{"formula": "hydroxylated α-cristobalite SiO2(101) (single silanols, 4.9 OH/nm²)", "case": "band of the C-C stretch of CH bonded to two C and Ru (mixed with the bend of CH bonded to two C and Ru; C-C stretch of CH2 bonded to two C; the higher in wavenumber of 2 such; one mode per cell) at the reacting site before the step O-Ru(EtCp)* + N2H4 → O-Ru(NHNH2)* + EtCpH (earlier: Ru(EtCp)(dmpd) binds at O-H and loses dmpd as Hdmpd; dmpd = 2,4-dimethylpentadienyl), in-plane cell area of 1.6 nm²", "xc": "r2SCAN+rVV10", "remark": "such values missed their lab check in r2SCAN+rVV10", "harmonic wavenumber [cm-1]": 1482}
{"formula": "bare wurtzite ZnO(10-10)", "case": "reaction Si2Cl6 → SiCl3* + SiCl3* (dissociative adsorption; SiCl3 = trichlorosilyl), 1.34 nm² cell", "xc": "RPBE//r2SCAN+rVV10", "remark": "r2SCAN+rVV10 missed its lab check on barriers", "activation barrier (from the adsorbed state) [eV]": 0.31, "transition-state energy (relative to the separated reactants) [eV]": 0.88, "reverse barrier [eV]": 1.77, "overall barrier (largest rise from any state to a later one) [eV]": 0.88}
{"formula": "shorted metal-ferroelectric-metal structure of Pca2_1 Hf0.5Zr0.5O2(001) with N-terminated TiN(111) as top and bottom electrodes", "case": "8 cation planes thick, ordered alloy, rock-salt TiN strained to fit the film, abrupt single-domain model, polarization counted from cubic fluorite, with 1 O added for each outermost cation at its top interface, at the bottom electrode", "xc": "PBEsol on r2SCAN+rVV10 geometries", "remark": "the same calculation in r2SCAN+rVV10 missed its lab check; an electrode reconstructed; sensitive to spin; includes any change in the interface's bonding", "change in the electron barrier on polarization switching (pointing away from the electrode minus toward it) [eV]": -2.07}
{"formula": "outward diffusion of P at the Al/Sc-terminated Al3Sc(111) surface", "case": "1.1 P atoms/nm², from its most stable site up to 2.15 Å deep to that on the surface", "xc": "r2SCAN+rVV10 on rescaled rev-vdW-DF2 geometries", "remark": "not checked against measurements; a host atom moved far off its site; metastable, as a structure with a displaced host atom lies over 1 eV lower; the saddle leads to a state with a displaced host atom", "overall barrier (without zero-point energy) [eV]": 0.18}
{"formula": "non-crystalline Ga2O3", "case": "Ga atom (with a share of the trapped electrons; neighbours O at 1.88, 2.01, 2.04 and 2.34 Å; nearest metal Ga at 2.64 Å; 1.67 Å from the defect) at an O vacancy (charge 0; the missing O was bonded to 3 Ga; nearest metals Ga at 1.7 Å, Ga at 1.7 Å, Ga at 2.1 Å, Ga at 3.1 Å and Ga at 3.2 Å)", "xc": "r2SCAN", "remark": "a learned potential made the glass", "gain of s electrons in the atom's sphere (relative to the same atom without the defect)": 0.17}
{"formula": "a 6-atom Pd cluster on bare ZrN(100)", "case": "lowest form found, unreacted with the surface", "xc": "PBEsol", "remark": "the same calculation in r2SCAN+rVV10 missed its lab check", "binding energy per atom against isolated adatoms (positive if bound) [eV]": 0.63, "energy to detach one atom as an isolated adatom [eV]": 0.47, "energy per atom relative to the bulk metal [eV]": 0.48, "binding energy per atom against free atoms (positive if bound) [eV]": 3.96, "energy to split into adsorbed clusters of 4 and 2 atoms [eV]": 0.85, "energy to split into adsorbed clusters of 3 and 3 atoms [eV]": 1.35}
{"formula": "ordered Hf0.5Zr0.5O2", "sg": "Pc", "case": "carbon–scandium defect pair (C_{O}–Sc_{Hf}), polar orthorhombic phase, Hf and Zr in alternate (001) planes, charge +1, on the O site with 2 Hf at 2.04 to 2.13 Å and 1 Zr at 2.17 Å, atom: Sc with 6 O at 2.10 to 2.18 Å and 1 C at 2.24 Å, part of the defect", "xc": "r2SCAN ΔSCF", "remark": "such values missed their lab check, which had only other elements; the ground state's spin is unsure", "core-level Sc 2p binding-energy shift (relative to Sc on Hf's site at charge -1) [eV]": -0.67, "initial-state part of the Sc 2p shift (relative to Sc on Hf's site at charge -1) [eV]": -0.31, "final-state (screening) part of the Sc 2p shift (relative to Sc on Hf's site at charge -1) [eV]": -0.36}
{"formula": "Fe-substituted wurtzite GaN (4.17% cation-site substitution)", "case": "no applied stress, one quasirandom Ga46Fe2N48 supercell, single-domain homogeneous reversal by way of the h-BN-type structure", "xc": "PBEsol", "remark": "not checked against measurements", "switching barrier [meV per formula unit]": 446.5, "energy of the reversed state relative to the start, with the dopants left in place [meV per formula unit]": 0.0}